First-principles data

ZnMg4S2SeTe2 (space group Cm) / HSE06 (remark: doubtful: it includes the strain energy of another functional's geometry) / energy of mixing from Zn5S2SeTe2 and Mg5S2SeTe2 in the Cm structure: 22.33 meV/atom
Zn3Mg2S2SeTe2 (space group Cm) / HSE06 (remark: doubtful: it includes the strain energy of another functional's geometry) / energy of mixing from Zn5S2SeTe2 and Mg5S2SeTe2 in the Cm structure: 20.61 meV/atom